{"formula": "In1 Rh7", "sg": "Fm-3m", "xc": "r2SCAN meta-GGA", "ε_2 at 3 eV excluding the intraband (Drude) term": 14, "ε_2 at 5 eV excluding the intraband (Drude) term": 4.7}
{"formula": "Sn1 Ti5", "sg": "Cmmm", "xc": "r2SCAN meta-GGA", "unscreened plasma frequency [eV]": 1.71, "root-mean-square Fermi velocity [×10⁵ m/s]": 1.90, "resistivity–mean free path product (ρλ) [×10⁻¹⁶ Ω m²]": 34.6, "ω_p,min [eV]": 1.38, "highest plasma frequency ω_p in any direction [eV]": 2.05, "product of bulk resistivity and mean free path (ρ_0λ) along the optimal axis [×10⁻¹⁶ Ω m²]": 25.3}
{"formula": "Mn5 V4 Zr1", "sg": "P4/mmm", "xc": "r2SCAN meta-GGA", "E_f [eV/atom]": -0.19}
{"formula": "Fr2MoI6", "sg": "Fm-3m", "xc": "HSE06 hybrid DFT", "calculated electronic band gap [eV]": 0.52}
{"formula": "NaCl-type CdSe", "xc": "r2SCAN meta-GGA", "Cd 4d electron count per atom (filled states)": 10, "cadmium 4d band centre (filled states only, Fermi level at zero) [eV]": -8.30, "Se 4p electron count per atom (filled states)": 5.2, "selenium 4p band centre (filled states only, Fermi level at zero) [eV]": -2.26}
{"formula": "CH₁₄CoN₁₁O₇", "sg": "I4₁md", "xc": "r2SCAN+rVV10", "V_zz(Co) [×10²¹ V/m²]": -1.02, "(V_xx − V_yy)/V_zz at the Co site": 0.13, "Co quadrupolar coupling constant C_Q (absolute value) [MHz]": 10.4, "highest Co NQR frequency [MHz]": 2.22, "V_zz(C) [×10²¹ V/m²]": 1.48, "(V_xx − V_yy)/V_zz at the C site": 0.08}
{"formula": "Cl3 I1 Tl4", "sg": "Cmmm", "xc": "r2SCAN+rVV10", "⟨V_Bader⟩(Tl) [Å^3]": 32.6, "⟨V_Bader⟩(I) [Å^3]": 47.3, "⟨V_Bader⟩(Cl) [Å^3]": 33.1}
{"formula": "In2 Mg2 Zn1", "sg": "Amm2", "xc": "r2SCAN meta-GGA", "distance between the nearest zinc and indium atoms [Å]": 2.73, "distance between the nearest magnesium and zinc atoms [Å]": 2.96, "distance between the nearest magnesium and indium atoms [Å]": 3.10}
{"formula": "Co2 Zn1 Zr1", "sg": "Fm-3m", "xc": "r2SCAN with spin–orbit coupling", "μ_orb of Co (spins ∥ c) [Bohr magnetons]": 0.052, "m_orb(Co) for M ∥ a [Bohr magnetons]": 0.053}
{"formula": "Mg1 O9 V3", "sg": "C2/c", "xc": "r2SCAN meta-GGA", "V_zz(Mg) [×10²¹ V/m²]": -0.50, "(V_xx − V_yy)/V_zz at the Mg site": 0.82, "Mg quadrupolar coupling constant C_Q (absolute value) [MHz]": 2.40, "highest Mg NQR frequency [MHz]": 0.653}
{"formula": "Ga1 In7 Mg4", "sg": "P-1", "xc": "r2SCAN meta-GGA", "average volume per atom [Å³/atom]": 23.2}
{"formula": "As1 Ca1 Li1", "sg": "Pnma", "xc": "r2SCAN meta-GGA", "effective mass of holes in the a direction [m₀]": 0.24, "c-axis hole effective mass [m₀]": 0.70, "b-axis hole effective mass [m₀]": 0.83}
{"formula": "Cs5LiFe2F12", "sg": "R-3m", "xc": "HSE06 hybrid DFT", "magnitude of the largest Fe magnetic moment within atomic spheres [Bohr magnetons]": 4.09, "magnitude of the largest F magnetic moment within atomic spheres [Bohr magnetons]": 0.10}
{"formula": "Mo3Te2Se2S2", "sg": "P3m1", "xc": "r2SCAN+rVV10", "E_f [eV/atom]": -0.62}
{"formula": "Ag2 Sr1 Zn2", "sg": "I4/mmm", "xc": "r2SCAN meta-GGA", "average volume per atom [Å³/atom]": 22.0}
{"formula": "Cu1 La4 Zn3", "sg": "P4/mmm", "xc": "r2SCAN meta-GGA", "reflectance trough wavelength [nm]": 660, "dip reflectivity R_dip [%]": 57}